Relaxed structures from a DFT study of Mo on Cd's site in Mg3CdTe4 (P-43m)

They can include metastable forms and reference structures, such as a clean host or a free molecule. Learned potentials proposed many of the starting structures, and made any amorphous part.

A periodic cell (Cd5Mg18MoTe24, charge -2, net moment 4 μB), relaxed in DD-RSH-CAM:
48
Lattice="6.4584 -6.4584 6.4584 6.4584 -6.4584 -6.4584 6.4584 12.9167 0" pbc="T T T"
Mo 12.925 6.445 -6.423
Te 8.097 -4.772 -4.769
Te 11.272 -1.643 -4.814
Te 8.092 1.65 -4.813
Te 11.266 4.778 -4.765
Mg 9.66 -6.442 -3.252
Mg 6.436 -3.226 -3.217
Mg 12.908 -3.221 -3.229
Mg 9.688 0.01 -3.236
Mg 6.455 3.22 -3.226
Mg 12.935 3.236 -3.222
Mg 9.707 6.451 -3.245
Te 8.131 -8.123 -1.65
Te 11.278 -4.809 -1.656
Te 8.091 4.804 -1.662
Te 8.103 -1.621 -1.637
Te 14.558 -1.642 -1.639
Te 4.814 1.638 -1.632
Te 11.281 1.628 -1.632
Te 11.248 8.124 -1.639
Mg 9.725 -9.724 -0.028
Cd 12.909 -6.488 0.001
Mg 9.689 -3.232 -0.009
Mg 16.167 -3.207 0.028
Cd 6.456 0.004 0
Cd 12.92 -0.015 -0.001
Mg 3.203 3.209 0.027
Mg 9.681 3.234 -0.011
Cd 12.919 6.45 -0.008
Cd 6.475 6.482 0.005
Mg 9.646 9.725 -0.025
Te 8.117 -4.785 1.65
Te 4.806 -1.62 1.619
Te 11.274 -1.641 1.639
Te 8.093 1.645 1.635
Te 14.56 1.625 1.618
Te 11.251 -8.108 1.663
Te 11.242 4.793 1.653
Te 8.118 8.114 1.666
Mg 6.446 -3.223 3.213
Mg 9.684 0.003 3.229
Mg 12.913 3.222 3.211
Mg 9.654 -6.474 3.25
Mg 9.714 6.485 3.258
Te 4.847 -4.803 4.795
Te 8.113 -1.655 4.794
Te 11.258 1.651 4.803
Te 14.535 4.792 4.777

A periodic cell (Cd5Mg18MoTe24, charge -4, net moment 4 μB), relaxed in DD-RSH-CAM:
48
Lattice="6.4584 -6.4584 6.4584 6.4584 -6.4584 -6.4584 6.4584 12.9167 0" pbc="T T T"
Mo 6.473 -6.458 -6.405
Te 8.103 -4.784 -4.778
Te 11.241 -1.691 -4.777
Te 8.12 1.712 -4.777
Te 11.275 4.8 -4.786
Mg 9.699 -6.416 -3.24
Mg 6.431 -3.233 -3.23
Mg 12.909 -3.234 -3.217
Mg 9.685 0.014 -3.249
Mg 6.446 3.239 -3.211
Mg 12.934 3.242 -3.235
Mg 9.685 6.436 -3.246
Te 8.172 -8.141 -1.697
Te 14.611 -1.657 -1.683
Te 8.102 -1.632 -1.663
Te 4.773 1.647 -1.665
Te 11.283 1.643 -1.657
Te 8.099 4.795 -1.652
Te 11.221 8.133 -1.672
Te 11.289 -4.796 -1.626
Mg 9.69 -3.214 -0.007
Mg 16.176 -3.205 0.011
Cd 12.928 -0.06 -0.034
Cd 6.441 0.023 -0.026
Mg 3.198 3.214 0.009
Mg 9.681 3.22 -0.014
Mg 16.168 3.2 -0.004
Cd 12.925 6.431 -0.046
Cd 6.442 6.527 0.034
Mg 9.657 9.715 -0.005
Cd 12.95 -6.558 0.053
Te 8.096 -4.766 1.63
Te 4.808 -1.624 1.629
Te 14.546 1.624 1.62
Te 8.087 1.652 1.636
Te 11.252 4.775 1.643
Te 11.168 -8.135 1.741
Te 11.268 -1.646 1.654
Te 8.181 8.136 1.73
Mg 6.446 -3.228 3.208
Mg 9.681 0.006 3.209
Mg 12.91 3.228 3.206
Mg 9.584 -6.457 3.263
Mg 9.775 6.475 3.268
Te 8.152 -1.699 4.733
Te 11.223 1.693 4.749
Te 4.869 -4.794 4.84
Te 14.506 4.788 4.826

A periodic cell (Cd5Mg18MoTe24), relaxed in DD-RSH-CAM:
48
Lattice="6.4584 -6.4584 6.4584 6.4584 -6.4584 -6.4584 6.4584 12.9167 0" pbc="T T T"
Te 8.035 -4.886 -4.904
Te 11.36 4.913 -4.909
Te 11.278 -1.64 -4.836
Te 8.119 1.661 -4.834
Mg 9.678 -6.461 -3.253
Mg 6.46 -3.24 -3.257
Mg 12.927 3.258 -3.261
Mg 9.713 6.483 -3.258
Mg 9.699 0.011 -3.247
Te 11.266 -4.818 -1.662
Te 8.106 -1.643 -1.672
Te 4.841 1.649 -1.651
Te 11.289 1.664 -1.667
Te 8.131 4.832 -1.668
Te 11.352 -11.336 -1.562
Te 8.109 -8.097 -1.642
Te 4.821 -4.804 -1.639
Te 1.587 -1.555 -1.565
Te 14.553 -1.632 -1.649
Mg 9.703 -9.683 0.006
Cd 6.466 -6.452 -0.006
Cd 12.92 -6.44 -0.009
Mg 3.229 -3.215 0.006
Mg 9.693 -3.218 -0.013
Mg 16.169 -3.203 -0.014
Cd 6.469 -0.011 -0.017
Cd 12.927 0.029 -0.014
Mg 3.23 3.223 -0.014
Mg 9.698 3.236 -0.009
Cd 6.487 6.453 -0.01
Te 11.279 -8.076 1.643
Te 8.102 -4.807 1.629
Te 4.839 -1.644 1.645
Te 11.284 -1.62 1.622
Te 8.105 1.64 1.624
Te 14.549 1.67 1.649
Te 11.284 4.829 1.634
Te 8.114 8.095 1.644
Mg 9.682 -6.44 3.236
Mg 6.469 -3.237 3.244
Mg 12.93 -3.211 3.212
Mg 9.698 0.012 3.224
Mg 6.459 3.229 3.216
Mg 9.711 6.465 3.245
Mg 12.918 3.261 3.25
Te 8.105 -1.624 4.818
Te 11.293 1.64 4.824
Mo 6.473 -6.444 6.445

A periodic cell (Cd5Mg18MoTe24, net moment 4 μB), relaxed in DD-RSH-CAM:
48
Lattice="6.4584 -6.4584 6.4584 6.4584 -6.4584 -6.4584 6.4584 12.9167 0" pbc="T T T"
Te 11.253 4.801 -4.961
Te 8.14 -4.768 -4.949
Te 11.314 -1.595 -4.825
Te 8.081 1.619 -4.825
Mg 9.678 -6.431 -3.298
Mg 6.484 -3.232 -3.293
Mg 12.906 3.258 -3.3
Mg 9.715 6.458 -3.3
Mg 9.697 0.012 -3.229
Te 8.074 -8.057 -1.696
Te 4.863 -4.842 -1.692
Te 11.259 -4.819 -1.661
Te 8.106 -1.654 -1.657
Te 11.289 1.678 -1.661
Te 8.136 4.838 -1.666
Te 14.538 -1.634 -1.648
Te 4.854 1.65 -1.644
Te 11.25 -11.237 -1.51
Te 1.685 -1.67 -1.522
Mg 9.62 -9.609 0.019
Cd 6.469 -6.452 -0.001
Cd 12.896 -6.458 -0.016
Mg 3.314 -3.286 0.016
Mg 16.097 -3.281 -0.048
Mg 9.68 -3.239 0.007
Cd 6.478 -0.01 -0.01
Cd 12.916 0.026 -0.017
Mg 3.298 3.301 -0.044
Mg 9.711 3.259 0.005
Cd 6.506 6.475 -0.015
Te 11.287 -1.633 1.617
Te 8.106 1.654 1.619
Te 14.532 1.668 1.645
Te 11.256 -8.069 1.651
Te 8.09 -4.827 1.673
Te 4.856 -1.649 1.651
Te 11.3 4.846 1.671
Te 8.139 8.092 1.653
Mg 12.934 -3.211 3.215
Mg 9.697 0.01 3.201
Mg 6.455 3.23 3.215
Mg 9.677 -6.459 3.287
Mg 6.454 -3.244 3.286
Mg 12.935 3.26 3.282
Mg 9.716 6.478 3.287
Te 8.106 -1.608 4.807
Te 11.29 1.623 4.809
Mo 6.472 -6.447 6.448
